DFT results

formula  space group  theory  remark  ΔE_mix vs. P63/mmc NbN and P63/mmc TaN [meV/atom]
Nb₅TaN₆  #189  DFT (LDA)  doubtful: it includes the strain energy of another functional's geometry  -2.680